DFT results

formula; case; method; remark; result
amorphous HfO2 with 6.7 OH per nm²; "reaction O-H* + Hf(MeCp)2Me(OMe) → O-Hf(MeCp)2(OMe)* + CH4 (Hf(MeCp)2Me(OMe) = methoxo(methyl)bis(methylcyclopentadienyl)hafnium) at a full inhibitor layer of (dimethylamino)trimethylsilane (bound by SiMe3(NMe2) + H* → SiC3H9* + C2H7N; 2.5 per nm²), 1.19 nm² cell, gas at 10 Pa"; transition-state theory on ωB97M-V//r2SCAN+rVV10; "not checked against measurements; a spectator ligand has slipped on or left its metal; one patch of a glass that a learned potential made; with estimated vibrations"; common logarithm of the forward reaction rate coefficient (per second, from the adsorbed state) at 250 °C -17.5
low-cristobalite SiO2(101) carrying 4.9 Si-H moieties per nm²; reaction HfCl4 → HfCl3* + Cl* (opening one of the surface's Si-O bonds), 1.63 nm² cell, gas at 10 Pa; transition-state theory on ωB97M-V//r2SCAN+rVV10; "r2SCAN+rVV10 missed its lab check on sticking probabilities; with estimated vibrations"; common logarithm of the forward reaction rate coefficient (per second, from the adsorbed state) at 250 °C -2.3
hydroxylated m-ZrO2(-111) with 4.5 × 10¹⁴ bridging OH/cm²; "reaction [C6H6N]* + Hf(NMe2)4 → NMe2* + [C6H6N]Hf(NMe2)3* (Hf(NMe2)4 = tetrakis(dimethylamido)hafnium) at a full inhibitor layer of aniline (bound by aniline + OH* → C6H6N* + H2O; 2.3 per nm²), 1.33 nm² cell, gas at 10 Pa"; transition-state theory on rev-vdW-DF2//r2SCAN+rVV10; "not checked against measurements; from a constrained structure, not a true saddle; the top may be a constrained point on the way into the layer; with estimated vibrations"; common logarithm of the forward reaction rate coefficient (per second, from the adsorbed state) at 250 °C 2.4
Ru (0001), bare; "reaction HfCpCl3 → C5H4Cl3Hf* + H* (by C-H scission; HfCpCl3 = trichloro(cyclopentadienyl)hafnium) at a full inhibitor layer of butanethiol (bound by BuSH → C4H9S* + ½ H2; 5.7 per nm²), 1.57 nm² cell, gas at 10 Pa"; transition-state theory on rev-vdW-DF2//r2SCAN+rVV10; "not checked against measurements; from a constrained structure, not a true saddle; the inhibitors move aside, over an unknown barrier; with estimated vibrations"; common logarithm of the forward reaction rate coefficient (per second, from the adsorbed state) at 250 °C -41.6
a-Al2O3 (7.2 OH/nm²); reaction SiMe3Cl → SiMe3* + Cl* (SiMe3Cl = chlorotrimethylsilane), 1.11 nm² cell, gas at 10 Pa; transition-state theory on rev-vdW-DF2//r2SCAN+rVV10; "this method missed its lab check on sticking probabilities; one patch of a glass that a learned potential made; the slab has a lower form; with estimated vibrations"; common logarithm of the forward reaction rate coefficient (per second, from the adsorbed state) at 250 °C -0.2
β-Si3N4(0001) with 6.0 OH and 6.0 NH per nm², carrying the product of Ru(dmbd)(CO)3 → Ru(dmbd)(CO)2* + CO; reaction Ru(dmbd)(CO)2* + H2 → Ru(dmbd)(CO)(H2)* + CO, 1.50 nm² cell, gas at 10 Pa; transition-state theory on HSE06-D3(BJ)//r2SCAN+rVV10; "not checked against measurements; the adsorbed and transition states count from slightly different forms of the surface; the reference surface relaxed to a lower form; the slab has a lower form"; common logarithm of the forward reaction rate coefficient (per second, from the adsorbed state) at 250 °C -4.4
W (110), bare; "reaction Mo(C6H6)2 → C12H11Mo* + H* (by C-H scission) at a full inhibitor layer of acetylacetone (enol) (bound by Hacac → C5H7O2* + ½ H2; 2.7 per nm²), 1.48 nm² cell, gas at 10 Pa"; transition-state theory on rev-vdW-DF2//r2SCAN+rVV10; "not checked against measurements; from a constrained structure, not a true saddle; the top may be a constrained point on the way into the layer; with estimated vibrations"; common logarithm of the forward reaction rate coefficient (per second, from the adsorbed state) at 250 °C -18.4
amorphous MoO3 with 4.1 OH per nm² (a model of molybdenum's native oxide); "reaction [C6H6N]* + MoCl5 → Cl* + [C6H6N]MoCl4 at a full inhibitor layer of aniline (bound by aniline + OH* → C6H6N* + H2O; 2.7 per nm²), 1.46 nm² cell, gas at 10 Pa"; transition-state theory on HSE06-D3(BJ)//r2SCAN+rVV10; "not checked against measurements; from a constrained structure, not a true saddle; one patch of a glass that a learned potential made; with estimated vibrations"; common logarithm of the forward reaction rate coefficient (per second, from the adsorbed state) at 400 °C -4.1
amorphous TiO2 with 4.1 OH per nm²; reaction O-H* + MoO2Br2 → O-MoOBr2(OH)*, 1.46 nm² cell, gas at 10 Pa; transition-state theory on ωB97M-V//r2SCAN+rVV10; "r2SCAN+rVV10 missed its lab check on sticking probabilities; a higher saddle may lie on the way; an unconfirmed saddle; from a constrained structure, not a true saddle; one patch of a glass that a learned potential made; with estimated vibrations"; common logarithm of the forward reaction rate coefficient (per second, from the adsorbed state) at 250 °C 2.7
Cu (111), bare; "reaction Ru(tmm)(CO)3 → Ru(CO)3* + tmm* (Ru(tmm)(CO)3 = tricarbonyl(trimethylenemethane)ruthenium) at a full inhibitor layer of 1-octanethiol (bound by OctSH → C8H17S* + ½ H2; 6.1 per nm²), less one molecule per cell,, 1.48 nm² cell, gas at 10 Pa"; transition-state theory on optB88-vdW//r2SCAN+rVV10; "not checked against measurements; from a constrained structure, not a true saddle; the inhibitors move aside, over an unknown barrier; with estimated vibrations"; common logarithm of the forward reaction rate coefficient (per second, from the adsorbed state) at 250 °C -23.1